DFT results

Crystal & Method & Remark & Thermodynamic energy threshold E_thr at 0 K [eV] \\
\hline
gas-phase ion-pair formation e⁻ + GeH2(PMe3) → GeH2⁻ + PMe3⁺ + e⁻ & PBE0-D3(BJ)//ωB97X-D3(BJ) & not checked against measurements & 8.04 \\